Calculated properties

Q: What does DFT (r2SCAN) give for the (011) face of vanadium disilicide (VSi2) in F222, no. 22?
A: The specific surface energy is 2.07 J/m^2.

Task: estimate the DFT (r2SCAN) result for Hf5Zr3Ti in P-62m, no. 189.
Answer: magnetic moment per atom 0.00 μ_B/atom

Task: estimate the DFT (r2SCAN) result for the (100) face of lead zirconate (PbZrO3) in P2_1/c, no. 14.
Answer: ionization energy 5.18 eV

Task: estimate the DFT (r2SCAN) result for VMn2Co3Ge3 in Ima2.
Answer: calculated electronic band gap 0.00 eV

Q: What does r2SCAN+rVV10 give for LiSc2Al5 in I4/mmm?
A: The V/N is 17.2 A^3/atom.

Q: What does DFT (r2SCAN) give for PtSnO4 in P2/m, no. 10 (no spin)?
A: The E_form is -1.22 eV atom⁻¹.

Q: What does hybrid DFT (HSE06) give for LiTaOsSi in F-43m?
A: The calculated electronic band gap is 1.04 eV.

Task: estimate the r2SCAN+rVV10 result for the BiSn2Te3(021) surface in Cmcm, no. 63.
Answer: specific surface energy 0.33 J/m^2

Task: estimate the DFT (r2SCAN) result for ordered Mg0.5Zn0.5NbN2 in R3m, no. 160.
Answer: E_form -0.92 eV atom⁻¹

Q: What does DFT (r2SCAN) give for NbB12 in Fm-3m, no. 225?
A: The modulus of elasticity in shear is 204 GPa and the Young modulus is 478 GPa.

Q: What does r2SCAN+U give for cupric oxide (CuO) in P-1, no. 2?
A: The decomposition energy ΔEd (compound minus competing phases) is 31 meV/atom.

Q: What does hybrid DFT (HSE06) give for SiTe2O8 in P2, no. 3?
A: The κ_lat (a axis, 300 K, HSE06 BTE) is 4.92 W/m·K, the bb component of the lattice thermal conductivity tensor at 300 K (BTE with HSE06 force constants) is 16.65 W/m·K, the lattice thermal cond. κ_latt ∥ c (T = 300 K, HSE06, Boltzmann eq.) is 16.41 W/m·K, the Λ50 at 300 K (phonon BTE, HSE06) is 40.7 nm, the direction-averaged LTC in the isotopically pure limit at 300 K (phonon BTE at the HSE06 level) is 12.77 W/m·K and the relative weight of the four-phonon channel in the scattering of phonons that carry heat, from HSE06-based Boltzmann transport at 300 K is 17.3 %.

Task: estimate the DFT (r2SCAN) result for the (101) face of dimolybdenum boride (Mo2B) in Fddd, no. 70.
Answer: specific surface energy 3.15 J/m^2

Task: estimate the strained cells' stresses (r2SCAN) result for ZnSb2 in P2_1/c, no. 14 (temperature: 900, bands: hse06, carriers: electrons, doping: 19).
Answer: AMSET input longitudinal modulus 77 GPa

Task: estimate the r2SCAN, for the best-conducting or the mean polarisation result for Hf2CI2 in P-3m1, no. 164 (remark: above a zero of ε1 at 0.71 eV that is too damped to count).
Answer: lowest plasmon energy ħω_p (highest-conductivity or averaged polarization) 19.36 eV

Task: estimate the Boltzmann equation in PET-MAD, on a structure that the potential relaxed and DFT didn't result for CaMg2WN4 in P3_121, no. 152 (temperature: 300).
Answer: average κL at 300 K (MLIP, BTE) 2.87 W/m·K, lattice thermal conductivity (LTC) along the highest-LTC direction, MLFF-based BTE, 300 K 3.41 W/m·K, lowest directional lattice thermal conductivity at 300 K from the Boltzmann transport equation with a machine-learning interatomic potential 2.61 W/m·K, κph anisotropy ratio (max/min, 300 K, MLFF + BTE) 1.31, average lattice thermal conductivity without isotope scattering at 300 K from the Boltzmann transport equation with a machine-learned interatomic potential 2.91 W/m·K and phonon ⟨Γ/ω⟩ at 300 K (MLIP, BTE) 2.81 %

Q: What does DFT (r2SCAN) give for LuMgScHfO6 in P2_1, no. 4?
A: The magnetic moment per atom is 0.00 μ_B/atom.

Task: estimate the AMSET (on HSE06's bands) result for HgGaAlGeAs4 in Pc, no. 7.
Answer: μe in the photodiode 4195.9 cm²/Vs and mobility μp of holes in the photodiode material 185.3 cm²/Vs

Task: estimate the anisotropic Eliashberg theory in r2SCAN result for V2B2C in R-3m, no. 166.
Answer: anisotropic Migdal–Eliashberg critical temperature Tc calculated with r²SCAN 21.8 K

Q: What does DFT (r2SCAN) give for Zr4WGe3 in P-31m, no. 162?
A: The crystallographic density Dx is 8.49 g/cc, the decomposition energy ΔEd (compound minus competing phases) is 83 meV/atom, the cohesion energy is 6.01 eV atom⁻¹ and the N(EF) is 0.47 per eV per atom.

Task: estimate the DFT (r2SCAN) result for takedaite (calcium orthoborate).
Answer: K0 97 GPa

Q: What does strained cells' stresses (r2SCAN+rVV10) give for Hg2GeTe4 in I-4, no. 82 (temperature: 600, bands: hse06, carriers: holes, doping: 19)?
A: The AMSET input longitudinal modulus is 55 GPa.

Q: What does DFT (r2SCAN) give for Ti3ON3 in I-43m?
A: The V/N is 10.7 A^3/atom.

Q: What does DFT (r2SCAN) give for TcRh in Pmma, no. 51?
A: The K0 is 317 GPa.

Q: What does r2SCAN, from the optical spectrum give for hexagonal tungsten carbide?
A: The Drude plasma frequency is 3.14 eV.

Q: What does hybrid DFT (HSE06) give for chromium(II) fluoride (CrF2) in P2_1/c, no. 14 (temperature: 300) (remark: without scattering by spins)?
A: The maximum directional lattice thermal conductivity κ_lat at T = 300 K (BTE with HSE06 force constants) is 9.75 W/m·K, the direction-averaged LTC in the isotopically pure limit at 300 K (phonon BTE at the HSE06 level) is 5.53 W/m·K, the κ_lat (a axis, 300 K, HSE06 BTE) is 4.28 W/m·K, the bb component of the lattice thermal conductivity tensor at 300 K (BTE with HSE06 force constants) is 4.83 W/m·K and the lattice thermal cond. κ_latt ∥ c (T = 300 K, HSE06, Boltzmann eq.) is 9.74 W/m·K.

Q: What does r2SCAN, with independent particles give for full-Heusler Ru2TiAl?
A: The thin-film extinction coefficient (k) at λ = 365 nm is 3.61 and the film refractive index at 365 nm is 4.20.

Task: estimate the DFT (r2SCAN) result for YCoC2 in Amm2, no. 38.
Answer: magnetic moment per atom 0.00 μ_B/atom

Task: estimate the DFT (r2SCAN) result for the Cu2HgSiTe4(101) surface in I-4, no. 82.
Answer: specific surface energy 0.31 J/m^2

Task: estimate the r2SCAN+rVV10 result for Li2Cd3GeTe3Se2S in P1.
Answer: E_form -0.70 eV atom⁻¹

Task: estimate the Meep, on r2SCAN with the gap of HSE06 result for SrMgZnN2 in C2/m, no. 12.
Answer: 193 nm extinction ratio as a wire-grid polarizer 25.1 dB and transmission of the wire grid at 193 nm 28 %

Q: What does hybrid DFT (HSE06) give for Mn5TiO12 in C2/m, no. 12?
A: The magnetic moment per atom is 0.00 μ_B/atom.